Compound & Case & Functional & Remark & Result \\
\hline
interstitial H near the interface of Si3N4 on the polar faces of Al0.25Ga0.75N & 1.2 Å into the Al0.25Ga0.75N from interface 1, the metal face, (0001), of Al0.25Ga0.75N against Si3N4, bonded to 1 N at charge +1, bonded to 2 Al + 1 Ga at charge -1 & DFT-HSE06 & one site in one model; a metastable level; the H stays a proton, with its electrons on the stack's own atoms; this method missed its lab check & energy of the +1/0 transition level relative to the valence-band edge of Al0.25Ga0.75N 3.69 eV; Ec − E(+1/0), Al0.25Ga0.75N 0.03 eV; +1/0 trap level above the valence band edge of amorphous Si3N4 2.94 eV; (+1/0) charge transition level below the CBM of amorphous Si3N4 1.50 eV \\
V_O near the Al2O3/Al0.25Ga0.75N(0001) interface & 3.0 Å into the amorphous Al2O3 from interface 1, the Ga face, (0001), of Al0.25Ga0.75N against Al2O3, at a site bonded to 4 Al & DFT-r2SCAN & one site in one model; a lower structure may be missing; the same calculation in HSE06 missed its lab check & energy of the +2/+1 transition level relative to the valence-band edge of Al0.25Ga0.75N 2.60 eV \\